DFT results

Formula; Symmetry; Case; Method; Remark; Result
YMn2Si2; I4/mmm; (100) surface, 3.8 Å film; hybrid DFT (HSE06); doubtful; spin polarisation near the Fermi level 1.34 %
monoclinic InGa3P2As2(010) slab; Cm, no. 8; 10.0 Å thick layer; HSE06@PBE; -; ionization energy 5.48 eV
alpha-yttrium dicarbide; -; point defect Nb_Y, 1 out of 8; hybrid DFT (HSE06); -; density of states within about 0.4 eV of the Fermi level 0.217 states/eV per atom
Y2FeC2; C2/m; (001) surface, 22.5 Å film; HSE12s; -; net magnetic moment 0.38 μB/atom